First-principles data

Task: estimate the DFT-r2SCAN result for Ga₂Sr₃O₆ (space group I4/mmm).
Answer: hole mass (harmonic mean over directions) 1.120 m_e